Simulation summary

diamond-cubic germanium, O interstitial defect adjacent to substitutional Al, at the measured lattice, charge -1, Cs symmetry, local vibrational mode: the highest of 4, shared by the defect's Al and O by r²SCAN => share of the mode's kinetic energy (on the defect's O) 0.81, share of the mode's kinetic energy (on the defect's Al) 0.16, share of the mode's kinetic energy (on a Ge 1.75 Å from the defect's O) 0.03, angle of the motion from a ⟨111⟩ direction (for the defect's O) 4 degrees
B4 zinc oxide, Li interstitial defect adjacent to an Ag substitutional on Zn, charge 0, Cs symmetry, local vibrational mode: the 3rd highest of 6, in a phonon gap by r²SCAN => share of the mode's kinetic energy (on a nearby O, the higher in share of 2 such) 0.23, share of the mode's kinetic energy (on the defect's Li) 0.19, share of the mode's kinetic energy (on a nearby O, the lower in share of 2 such) 0.14, share of the mode's kinetic energy (on an O 1.82 Å from the defect's Li) 0.04, share of the mode's kinetic energy (on an O 1.83 Å from the defect's Li) 0.04, share of the mode's kinetic energy (on an O 1.97 Å from the defect's Li) 0.04
zinc-blende InP (F-43m), Cd on In's site next to Si on In's site, charge 0, Cs symmetry, local vibrational mode: the highest of 8 found about its light atoms, mainly a stretch of P-Si by r²SCAN (remark: further local modes may be missing) => share of the mode's kinetic energy (on the defect's Si) 0.60, share of the mode's kinetic energy (on a P 2.28 Å from the defect's Si) 0.29, share of the mode's kinetic energy (on a P 2.31 Å from the defect's Si) 0.05, angle of the motion from a ⟨111⟩ direction (for the defect's Si) 10 degrees
wurtzite GaN (P63mc), Mn on Ga's site next to interstitial Be, charge +2, Cs symmetry, local vibrational mode: the 7th highest of 7, in a phonon gap by r²SCAN => share of the mode's kinetic energy (on an N 1.64 Å from the defect's Be) 0.46, share of the mode's kinetic energy (on the defect's Be) 0.14, share of the mode's kinetic energy (on an N 1.68 Å from the defect's Be, the higher in share of 2 such) 0.11, share of the mode's kinetic energy (on an N 1.68 Å from the defect's Be, the lower in share of 2 such) 0.08, share of the mode's kinetic energy (on a Ga 2.25 Å from the defect's Be) 0.06, share of the mode's kinetic energy (on a Ga 2.27 Å from the defect's Be, the higher in share of 2 such) 0.03
bixbyite In2O3 (Ia-3), Ge on In's site next to N on O's site, charge +3, C1 symmetry, local vibrational mode: the 2nd highest of 2, mainly a stretch of Ge-N by r²SCAN => share of the mode's kinetic energy (on the defect's N) 0.79, share of the mode's kinetic energy (on a Ge 1.87 Å from the defect's N) 0.13, share of the mode's kinetic energy (on an O 1.36 Å from the defect's N) 0.03, angle of the motion from a ⟨100⟩ direction (for the defect's N) 18 degrees
hexagonal lanthanum oxide (P-3m1, #164), interstitial O adjacent to a Si substitutional on La, charge -1, at a 4-fold site of O, C1 but nearly Cs symmetry, local vibrational mode: the 4th highest of 5 by r²SCAN (remark: the structure may be metastable in r2SCAN) => share of the mode's kinetic energy (on an O 1.68 Å from the defect's Si) 0.40, share of the mode's kinetic energy (on an O 1.67 Å from the defect's Si, the higher in share of 2 such) 0.22, share of the mode's kinetic energy (on an O 1.67 Å from the defect's Si, the lower in share of 2 such) 0.21, share of the mode's kinetic energy (on the defect's Si) 0.09, share of the mode's kinetic energy (on the defect's O) 0.06
2H-molybdenum disulfide (P63/mmc, #194), Ti substitutional on Mo adjacent to a N substitutional on S, 2H polytype, at the measured lattice, charge -1, Cs symmetry, local vibrational mode: the 4th highest of 5, mostly of atoms other than the defect's N, in a phonon gap by r²SCAN => share of the mode's kinetic energy (on a Ti 1.96 Å from the defect's N) 0.25, share of the mode's kinetic energy (on a nearby S, the highest in share of 3 such) 0.15, share of the mode's kinetic energy (on a nearby S, the 2nd highest in share of 3 such) 0.13, share of the mode's kinetic energy (on a nearby S, the 3rd highest in share of 3 such) 0.13, share of the mode's kinetic energy (on the defect's N) 0.06
β-gallium oxide (C2/m, #12), H interstitial defect adjacent to a Zr substitutional on Ga, charge 0, at a 6-fold site of Ga, Cs symmetry, local vibrational mode: the 2nd highest of 3 by r²SCAN => share of the mode's kinetic energy (on the defect's H) 0.93, share of the mode's kinetic energy (on an O 2.25 Å from the defect's H) 0.05
ferroelectric orthorhombic hafnium oxide, Si substitutional on Hf adjacent to a C substitutional on O, charge -2, at a 4-fold site of O, C1 symmetry, local vibrational mode: the 2nd highest of 2 by r²SCAN (remark: may lie within the host's longitudinal optical band) => share of the mode's kinetic energy (on an O 1.69 Å from the defect's Si) 0.56, share of the mode's kinetic energy (on the defect's Si) 0.15, share of the mode's kinetic energy (on the defect's C) 0.04
2H-tungsten diselenide, H interstitial defect adjacent to a Cl substitutional on Se, 2H polytype, at the measured lattice, charge 0, Cs symmetry, local vibrational mode: the highest of 3, mainly a stretch of W-H by r²SCAN => share of the mode's kinetic energy (on the defect's H) 0.99, angle of the motion from the c axis (for the defect's H) 45 degrees
low quartz (silica), Zr substitutional on Si adjacent to a S substitutional on O, charge +3, C1 symmetry, local vibrational mode: the only one, mainly a stretch of O-S, in a phonon gap by r²SCAN (remark: may lie within the host's longitudinal optical band) => share of the mode's kinetic energy (on an O 1.60 Å from the defect's S) 0.61, share of the mode's kinetic energy (on the defect's S) 0.23, angle of the motion from the c axis (for the defect's S) 18 degrees
4H-SiC (P63mc), B on Si's site next to interstitial O, 4H polytype, charge -1, Cs symmetry, local vibrational mode: the 2nd highest of 5, mostly of atoms other than the defect's B and O by r²SCAN (remark: may lie within the host's longitudinal optical band) => share of the mode's kinetic energy (on a C 1.75 Å from the defect's B) 0.70, share of the mode's kinetic energy (on a nearby Si, the higher in share of 2 such) 0.06, share of the mode's kinetic energy (on a nearby Si, the lower in share of 2 such) 0.06, share of the mode's kinetic energy (on the defect's B) 0.03
2H-tungsten disulfide, N substitutional on S adjacent to a C substitutional on S, 2H polytype, at the measured lattice, charge -1, C3v symmetry, local vibrational mode: the 3rd highest of 4, 2-fold degenerate by r²SCAN => share of the mode's kinetic energy (on the defect's N) 0.96
diamond cubic silicon, C interstitial defect adjacent to substitutional Sn, charge -1, Cs symmetry, local vibrational mode: the highest of 4 found about its light atoms by r²SCAN (remark: the defect has a further local mode, which wasn't calculated) => share of the mode's kinetic energy (on the defect's C) 0.82, share of the mode's kinetic energy (on a Si 1.79 Å from the defect's C, the higher in share of 2 such) 0.08, share of the mode's kinetic energy (on a Si 1.79 Å from the defect's C, the lower in share of 2 such) 0.05, share of the mode's kinetic energy (on a Si 1.76 Å from the defect's C) 0.04, angle of the motion from a ⟨111⟩ direction (for the defect's C) 16 degrees
zinc-blende SiGe, P substitutional on Si adjacent to a B substitutional on Ge, an ordered alloy, charge 0, C3v symmetry, local vibrational mode: the 5th highest of 5, in a phonon gap by r²SCAN => share of the mode's kinetic energy (on a Si 2.12 Å from the defect's B, the 2nd highest in share of 3 such) 0.04, share of the mode's kinetic energy (on a Si 2.12 Å from the defect's B, the 3rd highest in share of 3 such) 0.04, angle of the motion from a ⟨111⟩ direction (for the defect's P) 0 degrees
α-tin monoxide, H interstitial defect adjacent to a H interstitial defect, charge +2, C1 symmetry, local vibrational mode: the 5th highest of 6, a bend or wag of H across its bond to O by r²SCAN (remark: the structure may be metastable in r2SCAN) => share of the mode's kinetic energy (on the defect's H with the longer distance to its nearest O) 0.93, share of the mode's kinetic energy (on an O 0.99 Å from the defect's H) 0.05, angle of the motion from the c axis (for the defect's H with the longer distance to its nearest O) 48 degrees